Computed values

hexagonal Al3RhNb2 in P63/mmc, neutral Nb-on-Rh antisite, 36-atom cell, from the pure elements
functional: PET-MAD-S 1.6 (machine-learned potential)
defect formation energy: 2.6 eV

orthorhombic ordered W0.5Mo0.5Rh in Pmm2, neutral W-on-Rh antisite (site 2 of 2), 32-atom cell, from the pure elements
functional: WC
remark: doubtful: it includes the strain energy of another functional's geometry
defect formation energy: 1.6 eV

trigonal Zr6GeSb2 in P31m, neutral Zr-on-Sb antisite, 27-atom cell, from the pure elements
functional: HSE06 hybrid DFT
remark: doubtful: it includes the strain energy of another functional's geometry
defect formation energy: 4.3 eV

orthorhombic In5Rh6La in Cmmm, neutral In vacancy (site 3 of 3), 36-atom cell, from the pure elements
functional: DFT (PBEsol)
defect formation energy: 2.5 eV

Cr3Mn3O8 in C2/m, neutral Mn vacancy (4-fold site), 28-atom cell, from the pure elements
functional: vdW-DF-C09
remark: not the ground state; doubtful: it includes the strain energy of another functional's geometry
defect formation energy: 1.2 eV

tetragonal Ga3Zn4Ba2Si in P-4m2, neutral Zn vacancy (site 3 of 3), 30-atom cell, from the pure elements
functional: MACE-MPA-0 (machine-learned potential)
defect formation energy: 0.9 eV

orthorhombic Ti5GeSi2 in Ama2, neutral Si interstitial, 32-atom cell, from the pure elements
functional: DFT-LDA
remark: doubtful: it includes the strain energy of another functional's geometry
defect formation energy: -1.1 eV

rhombohedral Zn2CdBe2Se5 in R3m, neutral Se vacancy (next to 1 Be and 3 Zn), 40-atom cell, from the pure elements
functional: OFR2
remark: doubtful: it includes the strain energy of another functional's geometry
defect formation energy: 4.0 eV

rhombohedral Bi2Sn4P in R-3m, neutral Sn vacancy (3-fold site), 28-atom cell, from the pure elements
functional: PET-MAD-S 1.6 (machine-learned potential)
defect formation energy: 0.2 eV

trigonal Al2NiTi in P3m1, neutral Ni-on-Al antisite (12-fold site), 36-atom cell, from the pure elements
functional: HSE06 hybrid DFT
remark: doubtful: it includes the strain energy of another functional's geometry
defect formation energy: -0.7 eV

tetragonal FeSr2O3F in I4mm, neutral F vacancy, 28-atom cell, from the pure elements
functional: r2SCAN+rVV10
remark: doubtful: it includes the strain energy of another functional's geometry
defect formation energy: 6.3 eV

monoclinic ordered Ga0.8Al0.2As in Cm, neutral As-on-Ga antisite (site 4 of 4), 30-atom cell, from the pure elements
functional: optB86b-vdW
remark: doubtful: it includes the strain energy of another functional's geometry
defect formation energy: 2.1 eV